Simulation summary

We ran MACE-MPA-0 (machine-learned potential) on Hg2MgSSeTe (space group Cm, No. 8) and found that its transverse acoustic velocity v_T in polycrystalline form is 1.405 km/s and its Debye temperature from elastic constants is 150.8 K.
We ran DFT-r2SCAN on CaLa2Mg5 (space group I4/mmm, No. 139) and found that its calculated band gap is 0.0 eV.